Calculations on a neutral Si antisite on the Au site (Si<sub>Au</sub>) in CoAuSi<sub>2</sub> (Pmn2<sub>1</sub>, orthorhombic) (supercell of 32 atoms) with PBEsol yield a density of states within about 0.4 eV of the Fermi energy of 0.397 states/eV per atom. With PBEsol, we obtain for Cd substituting for Zn in hcp Zn (P63/mmc) (1 in 36) a density of states within about 0.4 eV of the Fermi energy of 0.213 states/eV per atom. With PBEsol, we obtain for a neutral Rh vacancy defect (Vac<sub>Rh</sub>) in MgCu2-type BaRh<sub>2</sub> (supercell of 24 atoms) (remark: doubtful: the average over energy may be far from the value at the Fermi level itself, and can even change the other way) a density of states within about 0.4 eV of the Fermi energy of 1.339 states/eV per atom. With LDA, we obtain for an atomically thin sheet of TiCl<sub>3</sub> a density of states within about 0.4 eV of the Fermi energy of 0.737 states/eV per atom, a spin polarization ratio near the Fermi energy of 80.93 % and a largest local spin magnetic moment μ<sub>spin</sub> of 0.752 Bohr magnetons. Calculations on a neutral Ge vacancy defect (Vac<sub>Ge</sub>) (site 1 of 2) in Ge<sub>2</sub>SbGaTe<sub>5</sub> (P3m1, trigonal) (supercell of 36 atoms) with LDA (remark: doubtful) yield a density of states within about 0.4 eV of the Fermi energy of 0.422 states/eV per atom. Calculations on Re<sub>2</sub>WMoO<sub>12</sub> (P4mm, tetragonal) with PBE yield a density of states within about 0.4 eV of the Fermi energy of 0.164 states/eV per atom. Calculations on Hf<sub>2</sub>ZrTi<sub>2</sub>N<sub>5</sub> (R3m, rhombohedral) with r²SCAN yield a density of states within about 0.4 eV of the Fermi energy of 0.322 states/eV per atom. Calculations on TaNbCN (R3m) with rev-vdW-DF2 yield a density of states within about 0.4 eV of the Fermi energy of 0.309 states/eV per atom. Calculations on a substitutional Cu impurity at the Ru site (Cu<sub>Ru</sub>) in RuIrCo<sub>3</sub> (Cm, monoclinic) (14.3% Cu-doped) with PBEsol yield a density of states within about 0.4 eV of the Fermi energy of 1.444 states/eV per atom, a spin polarization ratio near the Fermi energy of -7.84 %, a net spin magnetization integrated over the cell of 19.01 Bohr magnetons and a largest local spin magnetic moment μ<sub>spin</sub> of 1.296 Bohr magnetons. With LAK, we obtain for In<sub>3</sub>P<sub>2</sub>As (I4/mmm, tetragonal) a density of states within about 0.4 eV of the Fermi energy of 0.432 states/eV per atom. Calculations on RhCd<sub>2</sub> (P4/mmm, tetragonal) (at a (001) biaxial strain of -0.8%) with PBE yield a density of states within about 0.4 eV of the Fermi energy of 0.354 states/eV per atom. Calculations on FeB-type TiSi (Pnma, orthorhombic) with r²SCAN (remark: doubtful: the average over energy may be far from the value at the Fermi level itself, and can even change the other way) yield a density of states within about 0.4 eV of the Fermi energy of 0.370 states/eV per atom. Calculations on Si<sub>2</sub>CGe (R3m, rhombohedral) with PBEsol yield a density of states within about 0.4 eV of the Fermi energy of 0.216 states/eV per atom. Calculations on Sr<sub>2</sub>GaAl<sub>2</sub>Ge (Pmm2, orthorhombic) with optB88-vdW yield a density of states within about 0.4 eV of the Fermi energy of 0.370 states/eV per atom. With vdW-DF-cx, we obtain for TaWS<sub>4</sub> (P-3m1, trigonal) a density of states within about 0.4 eV of the Fermi energy of 0.319 states/eV per atom. Calculations on Ti<sub>2</sub>WSi<sub>3</sub>Ge<sub>3</sub> (C2, monoclinic) with PBEsol yield a density of states within about 0.4 eV of the Fermi energy of 0.322 states/eV per atom and a Ti<sub>2</sub>WGe<sub>6</sub>–Ti<sub>2</sub>WSi<sub>6</sub> mixing energy (C222 endmembers as reference) of 23.91 meV atom⁻¹. Calculations on P substituting for N (next to 4 Mo and 2 W) in W2MoN3 (Amm2) (under +1% of biaxial strain in the (001) plane ({10-10} on the underlying hexagonal axes), 6.67% P) with optB88-vdW yield a density of states within about 0.4 eV of the Fermi energy of 0.512 states/eV per atom. Calculations on Zr2TiMoSi4 (Pm) with PBEsol yield a density of states within about 0.4 eV of the Fermi energy of 0.571 states/eV per atom. With r²SCAN, we obtain for a neutral Cl antisite on the N site (Cl<sub>N</sub>) in ScCu<sub>2</sub>N<sub>2</sub>Cl (P-6m2, hexagonal) (supercell of 24 atoms) a density of states within about 0.4 eV of the Fermi energy of 0.669 states/eV per atom. With PBE, we obtain for a substitutional In impurity at the Sn site (In<sub>Sn</sub>) (next to 4 Ge) in ordered Sn<sub>0.5</sub>Ge<sub>0.25</sub>Si<sub>0.25</sub> (P3m1, trigonal) (1 in every 16 substituted) a density of states within about 0.4 eV of the Fermi energy of 0.147 states/eV per atom. With PBEsol, we obtain for a substitutional Ag impurity at the Ru site (Ag<sub>Ru</sub>) in LaRu<sub>2</sub>P<sub>2</sub> (I4/mmm, tetragonal) (10% Ag-doped) a density of states within about 0.4 eV of the Fermi energy of 0.531 states/eV per atom. Calculations on ordered W<sub>0.5</sub>Mo<sub>0.5</sub>Al<sub>5</sub> (P312, trigonal) with PBEsol yield a density of states within about 0.4 eV of the Fermi energy of 0.191 states/eV per atom. Calculations on a substitutional Al impurity at the Ge site (Al<sub>Ge</sub>) (next to 2 Ge, 2 Pd and 4 Pt) in Pt<sub>3</sub>PdGe<sub>2</sub>Si<sub>2</sub> (Pm, monoclinic) (12.5% Al-doped) with r²SCAN yield a density of states within about 0.4 eV of the Fermi energy of 0.249 states/eV per atom. Calculations on Sb substituting for Pt (next to 2 Se and 4 Te) in Pt5SSe5Te4 (Cm) (20% Sb) with PBE yield a density of states within about 0.4 eV of the Fermi energy of 0.339 states/eV per atom.